Within HSE06 (partly with r²SCAN force constants) + T-matrix and Boltzmann transport, Be on Si's site in 3C-SiC (F-43m) (charge -1, 1 unpaired electron, no free-carrier scattering, 1e20 defects/cm³) (remark: the same calculation in r2SCAN missed its lab check on dopants that give free carriers; the defect's scattering is probably a little low; leaves out scattering by the defect's spin or reorientation; may not be converged in the phonon mesh; from a small supercell, whose images affect the defect strongly) is found to have a κ_lat at 300 K with boundary scattering (L = 20 nm) of 32.3 W/m-K, a κ_lat at 300 K with boundary scattering (L = 100 nm) of 77.1 W/m-K and a κ_lat at 300 K with boundary scattering (L = 1000 nm) of 150 W/m-K.